Calculated properties

Ga<sub>5</sub>AlN<sub>6</sub> in P31m, neutral Al self-interstitial, 36-atom cell, chemical potentials of the pure elements by SCAN (remark: doubtful: it includes the strain energy of another functional's geometry) => formation energy 6.54 eV
Ge<sub>3</sub>Si<sub>3</sub>C in Cm, neutral vacancy on the Si sublattice (site 6 of 6), 28-atom cell, chemical potentials of the pure elements by PBE+D3 (remark: doubtful: it includes the strain energy of another functional's geometry) => formation energy 1.61 eV
TaMo<sub>3</sub>N<sub>4</sub> in P-3m1, neutral vacancy on the Ta sublattice, 32-atom cell, chemical potentials of the pure elements by PET-OMat-S (machine-learned potential) => formation energy 0.68 eV
GeSiC<sub>2</sub> in R3m, neutral Ge-on-C antisite defect (next to 1 Ge and 3 Si), 28-atom cell, chemical potentials of the pure elements by PET-OMat-S (machine-learned potential) => formation energy 2.99 eV
Ti<sub>4</sub>PdPt<sub>3</sub>Ge<sub>4</sub> in P-43m, neutral vacancy on the Pt sublattice, 24-atom cell, chemical potentials of the pure elements by revTPSS (remark: doubtful: it includes the strain energy of another functional's geometry) => formation energy 2.93 eV
In<sub>2</sub>GaTe<sub>3</sub> in P-3m1, neutral vacancy on the In sublattice, 24-atom cell, chemical potentials of the pure elements by r2SCAN => formation energy 0.33 eV
TiNb<sub>2</sub>CN<sub>2</sub> in I4mm, neutral vacancy on the N sublattice (next to 2 Nb and 4 Ti), 30-atom cell, chemical potentials of the pure elements by PET-MAD-S 1.6 (machine-learned potential) => formation energy 2.46 eV
LiBC5 in Amm2, neutral C vacancy (site 3 of 3), 28-atom cell, from the pure elements by PBE => formation energy 5.54 eV
TiMoN<sub>2</sub> in P3m1, neutral vacancy on the Mo sublattice (site 1 of 2), 32-atom cell, chemical potentials of the pure elements by WC (remark: doubtful: it includes the strain energy of another functional's geometry) => formation energy 2.58 eV
Ti<sub>3</sub>NbAl<sub>2</sub>C<sub>2</sub> in P3m1, neutral vacancy on the Al sublattice (next to 6 Al, 3 Nb and 3 Ti), 32-atom cell, chemical potentials of the pure elements by PET-OMAD-S (machine-learned potential) => formation energy 2.71 eV
α-PbO2-type ZnF<sub>2</sub>, neutral vacancy on the F sublattice, supercell of 24 atoms, under fluorine-rich conditions by SevenNet-0+D3(BJ) (machine-learned potential) => formation energy 4.40 eV
zinc-blende HgSe in F-43m, neutral Se vacancy, 32-atom cell, Hg-rich by PBEsol => formation energy 1.16 eV
SnSiGe<sub>2</sub> in P3m1, neutral vacancy on the Sn sublattice (site 3 of 3), 36-atom cell, chemical potentials of the pure elements by r2SCAN (remark: doubtful: it includes the strain energy of another functional's geometry) => formation energy 2.70 eV
ZrTiNO in R3m, neutral Ti-on-Zr antisite defect, 28-atom cell, chemical potentials of the pure elements by SevenNet-0 (machine-learned potential) => formation energy -0.35 eV
Sc<sub>3</sub>GaN<sub>4</sub> in P4/mmm, neutral vacancy on the Ga sublattice, 32-atom cell, chemical potentials of the pure elements by SCAN (remark: doubtful: it includes the strain energy of another functional's geometry) => formation energy 4.82 eV
Si3C2 in R-3m, neutral F interstitial, 40-atom cell, Si-rich by r2SCAN+rVV10 (remark: doubtful: it includes the strain energy of another functional's geometry) => formation energy -1.02 eV
RuNiAl2 in P4/mmm, neutral Ni vacancy, 32-atom cell, from the pure elements by PET-OMat-S (machine-learned potential) => formation energy 1.41 eV
TaWS2Se2 in P3m1, neutral W vacancy, 24-atom cell, from the pure elements by vdW-DF-C09 (remark: doubtful: it includes the strain energy of another functional's geometry) => formation energy 5.01 eV
Sn<sub>3</sub>Si<sub>7</sub> in Cm, neutral vacancy on the Sn sublattice (site 3 of 3), supercell of 30 atoms, under tin-rich conditions by r2SCAN+rVV10 (remark: doubtful: it includes the strain energy of another functional's geometry) => formation energy 3.15 eV
Ga<sub>4</sub>TeSe<sub>2</sub>S in P3m1, neutral vacancy on the Te sublattice, 32-atom cell, chemical potentials of the pure elements by PBEsol+D3(BJ) (remark: doubtful: it includes the strain energy of another functional's geometry) => formation energy 1.88 eV
Ca<sub>3</sub>Zr<sub>3</sub>Sn<sub>2</sub>C<sub>2</sub> in P-4m2, neutral vacancy on the Zr sublattice (site 1 of 2), 30-atom cell, chemical potentials of the pure elements by PET-OMat-S (machine-learned potential) => formation energy 1.52 eV
Sc2O2S in P63/mmc, neutral S interstitial, 30-atom cell, from the pure elements by PBEsol => formation energy 3.92 eV
GeSb2SeTe3, neutral Te vacancy (next to 3 Ge and 3 Sb) in a sheet, 28-atom cell, from the pure elements by PBE (remark: doubtful: it includes the strain energy of another functional's geometry) => formation energy 1.31 eV
LaPd<sub>5</sub> in P6/mmm, neutral vacancy on the Pd sublattice (8-fold site), supercell of 36 atoms, under lanthanum-rich conditions by SevenNet-0 (machine-learned potential) => formation energy 0.37 eV
GeSi3O8 in C2, neutral Ge-on-Si antisite (site 2 of 2), 24-atom cell, from the pure elements by LDA => formation energy 3.63 eV
SnGe<sub>3</sub>Si<sub>2</sub>N<sub>8</sub> in R3m, neutral vacancy on the N sublattice (next to 3 Ge and 1 Sn), 28-atom cell, chemical potentials of the pure elements by PET-OMat-S (machine-learned potential) => formation energy 0.94 eV
RbBe<sub>2</sub>BO<sub>3</sub>F<sub>2</sub> in R32, neutral vacancy on the Be sublattice, 36-atom cell, chemical potentials of the pure elements by PW91 (remark: doubtful: it includes the strain energy of another functional's geometry) => formation energy 10.13 eV
Fe in Fm-3m, neutral Fe self-interstitial, 27-atom cell, chemical potentials of the pure elements by EAM (force field) => formation energy 4.77 eV
MgZnSSe in P3m1, neutral Se vacancy (next to 1 Mg and 3 Zn), 48-atom cell, from the pure elements by PET-MAD-S 1.6 (machine-learned potential) => formation energy 4.24 eV
cubic Ag<sub>2</sub>O, neutral vacancy on the Ag sublattice, supercell of 48 atoms, under silver-rich conditions by LDA => formation energy 0.52 eV
Sc<sub>2</sub>AuGaTe<sub>5</sub> in P3m1, neutral vacancy on the Te sublattice (site 3 of 5), 36-atom cell, chemical potentials of the pure elements by PBE (remark: doubtful: it includes the strain energy of another functional's geometry) => formation energy 1.42 eV
LiPS<sub>3</sub> in C2/m, neutral P-on-Li antisite defect, 30-atom cell, chemical potentials of the pure elements by PBE => formation energy 3.58 eV